First-principles data

HfTe2W [P2_1/m] was studied in vdW-DF3-opt2, where its E_f equals -0.08 eV per atom.

CdCs6Pb8 [Pa-3] was studied in r2SCAN+rVV10, where its magnetization M equals 0.00 μB per atom.